First-principles data

Calculations on the reaction O-H* + Zr(NMe2)4 → O-Zr(NMe2)3* + HNMe2 (Zr(NMe2)4 = tetrakis(dimethylamido)zirconium) at a full inhibitor layer of bis(dimethylamino)dimethylsilane (bound by SiMe2(NMe2)2 + H* → SiC4H12N* + C2H7N; 2.1 per nm²), less one molecule per cell, on OH-terminated amorphous SiO₂ (4.1 OH nm⁻²) (1.45 nm² periodic slab, gas held at 10 Pa) with transition-state theory on HSE06-D3(BJ)//r2SCAN+rVV10 (remark: not checked against measurements; an upper limit; one patch of a glass that a learned potential made; the reference layer relaxed to a lower form; the slab has a lower form; with estimated vibrations) yield an activation energy from the local Arrhenius slope for gaseous product desorption at 250 °C of 0.46 eV, a lg(k_des/s⁻¹) for gaseous product desorption, T = 250 °C of 13.0 and a log10 of the reactive uptake coefficient at 250 °C of 0.0.